{"formula": "Cu5O8", "sg": "No. 216", "xc": "PET-OMat-S (machine-learned potential)", "cell volume per atom [Å^3/atom]": 10.9}
{"formula": "Nb5Zn", "sg": "No. 123", "xc": "LDA", "remark": "doubtful: it includes the strain energy of another functional's geometry", "heat of formation [eV/atom]": 0.08}
{"formula": "CaPtP", "sg": "No. 26", "xc": "r2SCAN", "cell volume per atom [Å^3/atom]": 19.7}
{"formula": "CsCr5Se8", "sg": "C2/m", "case": "at 2 GPa", "xc": "HSE06", "calculated energy band gap [eV]": 0.82}
{"formula": "C16H6Cl2N4", "sg": "No. 14", "case": "under 4 GPa pressure", "xc": "r2SCAN+D3(BJ)", "remark": "without LO-TO splitting", "ω_max(Γ) [cm-1]": 3233}
{"formula": "MnFe2Pt2Pd", "sg": "No. 123", "case": "in the unit cell of MnFe2Pt2Ni", "xc": "revTPSS", "density of electronic states g(E) within roughly 0.2 eV on either side of the Fermi level [states/eV per atom]": 0.631, "spin polarization P close to the Fermi level [%]": -41.78, "highest spin moment of any atom [μ_B]": 3.623}
{"formula": "La3Y2GaO9", "sg": "No. 156", "xc": "r2SCAN", "heat of formation [eV/atom]": -3.34}
{"formula": "NaCuMnSe2", "sg": "No. 8", "case": "biaxial ε_∥ = -1.6%, (001) plane", "xc": "r2SCAN", "longest center-to-vertex distance in the Cu coordination polyhedron [Å]": 2.882, "perpendicular strain ε_⊥ along the (001) normal [%]": 1.295}
{"formula": "stannite Cu2HgSnSe4", "sg": "No. 121", "case": "biaxial ε_∥ = -1%, (001) plane", "xc": "PBEsol", "total energy per atom referenced to zero strain [meV per atom]": 0.973, "mean in-plane stress σ_∥ (positive = tensile) [GPa]": -0.600}
{"formula": "OsS2Br12", "sg": "No. 12", "xc": "r2SCAN+rVV10", "cell volume per atom [Å^3/atom]": 31.0}
{"formula": "TiSn3S4Se4", "sg": "Pm", "xc": "r2SCAN+rVV10", "Ti-site bond length averaged over the 6 nearest neighbours [Å]": 2.540}
{"formula": "Mn2Fe3Ge", "sg": "No. 194", "xc": "HSE12s", "calculated energy band gap [eV]": 0.00}
{"formula": "Sc2AgCu2", "sg": "No. 139", "xc": "HISS", "calculated energy band gap [eV]": 0.00}
{"formula": "Pt3TeS3Se2", "sg": "P3m1", "xc": "rev-vdW-DF2", "density of electronic states g(E) within roughly 0.2 eV on either side of the Fermi level [states/eV per atom]": 0.290}
{"formula": "Pt5Ni4", "sg": "No. 12", "xc": "EAM (force field)", "cell volume per atom [Å^3/atom]": 12.9}
{"formula": "KScS2", "sg": "No. 194", "xc": "WC", "hole effective mass m_h* harmonically averaged over directions [m0]": 0.556}